According to HSE06, the (010) face of monoclinic lanthanum cobalt manganese oxide (8.1 Å thin film) has a max. atomic spin moment ms of 2.808 Bohr magnetons. At the HSE06 level, the (11-20) face of hexagonal RuCo2Ni in P-6m2, #187 (7.7 Å thin film) (remark: doubtful: the run may have ended in a false, metastable or unconverged electronic or spin state) shows a max. atomic spin moment ms of 2.172 Bohr magnetons. At the r²SCAN level, the point defect K_Sr in tetragonal CsSrBi in P4/nmm, #129 (1 out of 8) shows a max. atomic spin moment ms of 0.092 Bohr magnetons. At the PBEsol level, the neutral point defect V_Br (site 1 of 2) in monoclinic FrNbOBr4 in C2, #5 (35 atoms/cell) (remark: doubtful: the result may have an error that comes from the set-up or the analysis) shows a max. atomic spin moment ms of 0.125 Bohr magnetons. According to r²SCAN, V substituting for Ti in Mg2ZrTiO6 in P4mm (1 in 4) (remark: doubtful) has a max. atomic spin moment ms of 0.766 Bohr magnetons. At the HSE06+D3(BJ) level, a sheet of CuV2F12 in P-1 (1 layer) shows a max. atomic spin moment ms of 0.849 Bohr magnetons. According to r2SCAN+D3(BJ)-ATM, cubic Mg15BiTe16 in I-43m, #217 has a max. atomic spin moment ms of 0.358 Bohr magnetons. According to r2SCAN+D3(BJ)-ATM, the (010) face of monoclinic V2Ti2O7 in C2/m, #12 (4.3 Å thin film) has a max. atomic spin moment ms of 1.545 Bohr magnetons. At the optB88-vdW level, trigonal MgMnTeO6 in P312, #149 (remark: not the ground state) shows a max. atomic spin moment ms of 2.628 Bohr magnetons. According to WC, tetragonal VNbO4 in I41/a, #88 has a max. atomic spin moment ms of 1.749 Bohr magnetons. At the r2SCAN+rVV10 level, the (11-20) face of trigonal SrCoSeO6 in P312, #149 (4.9 Å thin film) shows a max. atomic spin moment ms of 1.935 Bohr magnetons. According to PBEsol+U, rhombohedral CaCu3SiGe3O12 in R-3, #148 has a max. atomic spin moment ms of 0.688 Bohr magnetons.